DFT results

crystal, symmetry, functional, result
PuScRb2Te4, P2/m, r²SCAN+rVV10, electron density of states mass 12 m_e; effective density of conduction states at 300 K 1.1e+21 per cm³; distance to the next conduction band of its spin 0.00 eV; hole mass 0.70 m_e; hole density of states mass 0.95 m_e; effective density of valence states at 300 K 2.3e+19 per cm³
C8H9CoNO6, P-1, r²SCAN+rVV10, "electrons per atom (filled shells, C 2p) 2.4; band centre from the valence band top (filled shells, C 2p) -5.82 eV; electrons per atom (filled shells, O 2p) 4.8; band centre from the valence band top (filled shells, O 2p) -4.94 eV"
Sr2ZnNi2P4O16, P1, r²SCAN+U, elastic constant (C45) -3.7 GPa; elastic constant (C46) 4.2 GPa; elastic constant (C56) 5.5 GPa
Nb4C3P, P6_3/mmc, r²SCAN, field gradient Vzz (P) -1.22 ×10²¹ V/m²; field gradient's asymmetry (P) 0.00